DFT results

HSE06 gives silica in Cmcm a calculated energy gap of 7.3 eV. Experiment gives SiO2 (quartz, P3121) a band gap of 9.0 eV (approximate). HSE06 gives NaCuThTe3 in Cmcm a calculated energy gap of 1.6 eV. HSE06 predicts that Li6HO(PO4) in F-43m has a calculated energy gap of 5.8 eV. HSE06 predicts that CuAu4Ga in Cmmm has a calculated energy gap of 0.0 eV. HSE06 predicts that EuIBr in Pnma has a calculated energy gap of 3.1 eV. HSE06 gives BiMoS in C2/m a calculated energy gap of 0.0 eV. HSE06 predicts that bismuth niobate in Cmc21 has a calculated energy gap of 3.6 eV. As measured, BiNbO4 (phase not stated) has a band gap of 2.6 eV. HSE06 gives Mn3Rh3Se8 in R-3m a calculated energy gap of 0.0 eV. HSE06 gives NaGd3Ti2Sb2O14 in C2/m a calculated energy gap of 4.1 eV. HSE06 gives ZnFeSi2O6 in C2/c a calculated energy gap of 3.2 eV. HSE06 predicts that CuScGeTe3 in Cmcm has a calculated energy gap of 0.0 eV. GW (G0W0 from r²SCAN) gives MgMnO3 in R-3 a calculated energy gap of 3.7 eV. HSE06 predicts that Cr4Mn2Zn3N3 in C2/c has a calculated energy gap of 0.0 eV. HSE06 gives Cu3NiO(PO4)2 in P21/c a calculated energy gap of 3.6 eV. HSE06 gives Y2HfS5 in Cmcm a calculated energy gap of 2.7 eV. r2SCAN gives Gd2Re3Si5 in P4/mnc a calculated energy gap of 0.0 eV.